Calculated properties

1. Zn3Ga (I4/mmm): r2SCAN ħω_p 11.32 eV, v_F,rms 16.4 ×10⁵ m/s, ρ_0 × λ 6.44 ×10⁻¹⁶ Ω m², smallest principal plasma frequency 11.07 eV, maximum plasma energy ħω_p 11.44 eV, ρ_0λ along the best axis 6.25 ×10⁻¹⁶ Ω m²
2. Zr4CoZn3 (P4/mmm): r2SCAN ⟨V_Bader⟩(Zr) 16.3 Å3, ⟨V_Bader⟩(Co) 19.0 Å3, ⟨V_Bader⟩(Zn) 19.7 Å3